Calculated properties

formula, symmetry, method, enthalpy of formation [eV per atom]
Ti3O, No. 163, r2SCAN, -1.52
Sc2ZnN, No. 63, r2SCAN, -1.24